Within HSE06, an N atom (bonded to 2 Si at 1.70 to 1.71 Å with an angle of 109°; 0.0 Å from the defect's centre; 3.3 Å into the amorphous Si3N4 from the interface at the Ga face (0001) of GaN) at an N dangling bond (backed by two Si) (charge 0; spin moment 1 μB; 3.3 Å into the amorphous Si3N4 from the interface at the Ga face (0001) of GaN) in a stack of Si3N4 on the polar faces of GaN (remark: one small model of the interface) is found to have a q_N (IAO, ground state) of -0.80 e.